rock-salt CaO [Fm-3m], neutral Ca vacancy, Ca-rich
functional: r2SCAN
energy of formation: 9.10 eV

Cu4Pd [P42/m], neutral copper monovacancy, site 2f at 0.5 0.5 0.25, Cu-rich
functional: r2SCAN
energy of formation: 1.06 eV

thortveitite-type indium pyrosilicate, neutral oxygen monovacancy, site 8j at 0.23 0.16 0.22, O-rich
functional: r2SCAN
energy of formation: 5.40 eV

monoclinic gallium monotelluride, neutral gallium monovacancy, site 4i at 0.26 0 0.7, Ga-rich
functional: r2SCAN+rVV10
energy of formation: 1.90 eV

ordered MoSe0.5S1.5 [P-6m2], neutral selenium monovacancy, Se-rich
functional: r2SCAN+rVV10
energy of formation: 2.50 eV

NiWP [P-62m], neutral nickel monovacancy, Ni-rich
functional: r2SCAN
energy of formation: 0.62 eV

ilmenite-type calcium metastannate, neutral calcium monovacancy, Ca-rich
functional: r2SCAN
energy of formation: 10.21 eV

Ti4C3N [R-3m], neutral titanium monovacancy, site 6c at 0 0 0.12, Ti-rich
functional: r2SCAN
energy of formation: 6.27 eV

Ti5Ge3 [P63/mcm], neutral Ge vacancy, Ge-rich
functional: r2SCAN
energy of formation: 3.97 eV

Rh3RuTi4 [P4/mmm], neutral titanium monovacancy, site 2g at 0 0 0.38, Ti-rich
functional: r2SCAN
energy of formation: 1.40 eV

fct iron platinum, neutral iron monovacancy, Fe-rich
functional: r2SCAN
energy of formation: 1.49 eV

La2Au3Ga4Sn [P-4m2], neutral Sn vacancy, Sn-rich
functional: r2SCAN
energy of formation: 0.62 eV

L10 IrMn, neutral manganese monovacancy, Mn-rich
functional: r2SCAN
energy of formation: 3.39 eV

rhombohedral Mo4GaS8, neutral molybdenum monovacancy, site 9b at 0.2 0.8 0.2, Mo-rich
functional: r2SCAN
energy of formation: 2.93 eV

Ni6Nb7 [R-3m], neutral niobium monovacancy, site 6c at 0 0 0.35, Nb-rich
functional: r2SCAN
energy of formation: 2.21 eV

hafnium indium carbide MAX phase, neutral hafnium monovacancy, Hf-rich
functional: r2SCAN
energy of formation: 5.17 eV

orthorhombic PtSi [Pnma], neutral Pt vacancy, Pt-rich
functional: r2SCAN
energy of formation: 1.79 eV

sulvanite copper niobium selenide [P-43m], neutral copper monovacancy, Cu-rich
functional: r2SCAN
energy of formation: 1.06 eV

Al2SiS [I-42d], neutral silicon monovacancy, Si-rich
functional: r2SCAN
energy of formation: 2.21 eV

tau-AlNi20B14, neutral boron monovacancy, site 32f at 0.19 0.19 0.19, B-rich
functional: r2SCAN
energy of formation: -0.15 eV

La2MnAgAs2O2 [P-4m2], neutral As vacancy, As-rich
functional: r2SCAN
energy of formation: 1.48 eV

EuHg3 [P63/mmc], neutral Hg vacancy, Hg-rich
functional: r2SCAN
energy of formation: 0.74 eV

Ga3RuCo2 [P4/mmm], neutral gallium monovacancy, site 2h at 0.5 0.5 0.17, Ga-rich
functional: r2SCAN
remark: ends as Co on Ga's site beside a vacancy of Co
energy of formation: 1.45 eV

ZnCa2N2 [I4/mmm], neutral nitrogen monovacancy, N-rich
functional: r2SCAN
energy of formation: 1.97 eV

Cr3GeN [P-421m], neutral germanium monovacancy, Ge-rich
functional: r2SCAN
energy of formation: 1.57 eV

Sr2Pt3ZnSi4 [P-4m2], neutral Si vacancy, site 2g at 0 0.5 0.87, Si-rich
functional: r2SCAN
energy of formation: 1.36 eV

gillespite-type CrSrSi4O10, neutral chromium monovacancy, Cr-rich
functional: r2SCAN+U
energy of formation: 5.69 eV

Al2Te5 [C2/m], neutral tellurium monovacancy, site 4i at 0.41 0 0.12, Te-rich
functional: r2SCAN+rVV10
energy of formation: 1.25 eV

MnP-type palladium monogermanide, neutral germanium monovacancy, Ge-rich
functional: r2SCAN
energy of formation: 1.07 eV

V2CuBaO7 [Pnma], neutral barium monovacancy, Ba-rich
functional: r2SCAN
energy of formation: 9.90 eV

wurtzite gallium mononitride [P63mc], neutral gallium monovacancy, Ga-rich
functional: r2SCAN
energy of formation: 7.45 eV

BaHfN2 [P4/nmm], neutral Ba vacancy, Ba-rich
functional: r2SCAN
energy of formation: 5.18 eV